DFT results

compound & case & method & remark & quadrupole coupling C_Q of ¹⁷O [MHz] \\
\hline
InGaZnO4 (amorphous, low density, 5.24 g/cm³) & O atom (bonded to 1 In, 1 Ga and 1 Zn at 1.83 to 2.05 Å), defect-free quenched configuration #8 & r2SCAN with semicore states & such values missed their lab check; a learned potential made the glass & 4.69 \\